Calculated properties

At the DFT (PBE) level, HfS2 (hafnium sulfide) [Fd-3m] (biaxial ε_∥ = -2%, (111) plane) shows a unit-cell edge length a of 10.27 Å, a crystallographic density D_x of 5.957 g/cc, a mean nearest-neighbour distance of 2.541 Å, a minimum first-shell coordination distance d_min of S of 2.535 Å, a maximum first-shell bond length around sulfur of 2.551 Å and a lattice strain Δd/d_0 of the (111) planes of 0.791 %. In the lab, unstrained HfS2 (P-3m1) shows a density of 6.03 g/cm³. According to PET-OMat-S (machine-learned potential), Ir2CoNi5Si8 (iridium cobalt nickel silicide) [Pm] (biaxial ε_∥ = +4.5%, (001) plane) has a strain energy E_s of 38.64 meV atom⁻¹ and an average of the two in-plane principal stresses (tension taken as positive) of 9.822 GPa. At the PET-OMat-S (machine-learned potential) level, the Ni-Al compound NiAl7 [P-6m2] (biaxial ε_∥ = +2.25%, (0001) plane) shows a strain energy E_s of 5.918 meV atom⁻¹ and an average of the two in-plane principal stresses (tension taken as positive) of 2.529 GPa. According to GW (G0W0@LDA), GaAs (gallium arsenide) has a theoretical minimum direct band gap of 1.207 eV. Experimentally, it has a band gap of 1.43 eV (bulk).